Calculated properties

Q: What does G0W0@r²SCAN give for BaCaSi [#62] (start: r²SCAN)?
A: The minimum direct gap from r²SCAN-based G₀W₀ is 0.73 eV and the energy of the minimum direct gap above E_g in r²SCAN-based G₀W₀ is 0.00 eV.

Q: What does r2SCAN give for Mg2RhSb [#225]?
A: The heat of formation is -0.2 eV/atom.

Task: estimate the r2SCAN result for MgSiF6 [#148].
Answer: high-frequency dielectric constant 1.89, frequency of the softest optical mode at the Brillouin-zone center 109 cm⁻¹ and max. Gamma-point phonon frequency (incl. LO/TO splitting) 863 cm⁻¹

Q: What does r2SCAN give for BiInTe3 [#160]?
A: The high-frequency dielectric constant is 12.75.